Formula  Symmetry  Method  Remark  Energy of mixing from BiInO3 and LaInO3 in the Pnma structure [meV/atom]
monoclinic In4Bi3LaO12  Pm, #6  r2SCAN-L  doubtful: it includes the strain energy of another functional's geometry  1.672